First-principles data

We ran HSE06 on PbSi5 in No. 12 (ε_biax = -1.2% in the (001) plane) and found that its theoretical band gap is 0.4 eV.